## Ta3Pd2 [I4/mmm, No. 139], V_Pd⁰, 25-atom host supercell
HISS results
density of states within about 0.4 eV of the Fermi level: 0.568 states/eV per atom